Calculated properties

With ωB97M-V//r2SCAN+rVV10, we obtain for the reaction O-H* + HfCpCl3 → O-Hf(C5H5)Cl2* + HCl (HfCpCl3 = trichloro(cyclopentadienyl)hafnium) at a full inhibitor layer of bis(dimethylamino)dimethylsilane (bound by SiMe2(NMe2)2 + H* → SiC4H12N* + C2H7N; 2.1 per nm²), less one molecule per cell, on amorphous SiO2 with 4.1 OH/nm² (1.45 nm² surface unit cell) (remark: not checked against measurements; one patch of a glass that a learned potential made; the reference layer relaxed to a lower form; the slab has a lower form) an ETS relative to the separated reactants of -0.17 eV, an activation energy Ea referenced to the adsorbed state of 0.63 eV, a ΔETS = ETS(with inhibitor) − ETS(without inhibitor), best site on each surface of 0.17 eV, an energy of the adsorbed products relative to the separated reactants of -0.60 eV and a ΔE_rxn (separated reactants → separated products) of -0.29 eV.